CCSD(T) with measured sublimation enthalpies and rev-vdW-DF2's formation energy of the solid run on reaction TiBr4(g) + 2 SiH3Cl(g) → TiSi2(s) + 4 HBr(g) + 2 HCl(g), per TiBr4 consumed finished: ΔHr at 298 K = 3.60 eV
ωB97M-V with measured sublimation enthalpies run on reaction Ir(C2H4)2Cp(g) + 11/4 O3(g) → Ir(s) + 3/4 CpH(g) + 2 C2H4(g) + 5/4 CO2(g) + 11/4 O2(g) + 1/4 H2O(g) (remark: this method missed its lab check) finished: ΔHr at 298 K = -11.07 eV
CCSD(T) with measured sublimation enthalpies and rev-vdW-DF2's formation energy of the solid run on reaction RuCl2(CO)3(g) + 5/2 AlH(CH3)2(g) → RuAl(s) + 5/4 Al(CH3)2Cl(g) + 1/4 AlCl3(g) + 3 CO(g) + 5/2 CH4(g) finished: ΔHr at 298 K = -5.19 eV
ωB97M-V with measured sublimation enthalpies run on the reaction Ni(Me-amd)2(g) + 7 CH3CH(CH3)OH(g) → Ni(s) + 7 CH3C(CH3)O(g) + 2 N2(g) + 8 CH4(g), Me-amd: N,N'-dimethylacetamidinate (remark: this method missed its lab check) finished: ΔHr at 298 K = -3.59 eV
ωB97M-V with measured sublimation enthalpies and rev-vdW-DF2's formation energy of the solid run on reaction Co(CH2CHCH2)(CO)3(g) + 2 SiCl4(g) + 3 H2(g) → CoSi2(s) + 3/2 C2H2(g) + 3 CO(g) + 8 HCl(g) (remark: this method missed its lab check) finished: ΔHr at 298 K = 7.80 eV
CCSD(T) with measured sublimation enthalpies run on the reaction Ru(acac)2(CO)2(g) + 3/2 HCHO(g) → Ru(s) + 3 C2H2(g) + 15/2 CO(g) + 11/2 H2(g), acac: acetylacetonate finished: ΔHr at 298 K = 11.42 eV
ωB97M-V with measured sublimation enthalpies and rev-vdW-DF2's formation energy of the solid run on reaction Ni(dmap)2(g) + 2 SiH4(g) → NiSi2(s) + Hdmap(g) + CH3N(CH3)CH2C(CH3)O(g) + 4 H2(g), Hdmap: 1-dimethylamino-2-propanol, dmap: 1-dimethylamino-2-propoxide (remark: this method missed its lab check) finished: ΔHr at 298 K = -1.45 eV
ωB97M(2) with measured sublimation enthalpies and rev-vdW-DF2's formation energy of the solid run on gas-to-solid reaction forming one ScSi(s) from ScI3(g) and 5/6 Si3H8(g), with 3/2 SiI2(g) and 10/3 H2(g) as by-products (remark: the same calculation in ωB97M-V missed its lab check) finished: ΔHr at 298 K = 1.95 eV
ωB97M-V with measured sublimation enthalpies and rev-vdW-DF2's formation energy of the solid run on the reaction MoF6(g) + 14 SiHCl3(g) → MoSi2(s) + 21/2 SiCl4(g) + 3/2 SiF4(g) + 7 H2(g) (remark: this method missed its lab check) finished: ΔHr at 298 K = -9.87 eV
ωB97M(2) with measured sublimation enthalpies run on reaction 1/3 [CuCl]3(g) + 1/2 H2(g) → Cu(s) + HCl(g) (remark: the same calculation in ωB97M-V missed its lab check) finished: ΔHr at 298 K = 0.11 eV